DFT results

antipolar orthorhombic (Pbca) ZrO2 with Mg on 6.25% of the cation sites and Ta on 12.5% of the cation sites (stress-free, one quasi-random Zr26Ta4Mg2O64 cell) was studied in r²SCAN+rVV10, where its mean Bader charge of Ta equals 3.03 e, its mean Bader charge of Zr equals 2.69 e, its mean Bader charge of Mg equals 1.78 e and its mean Bader charge of O equals -1.34 e.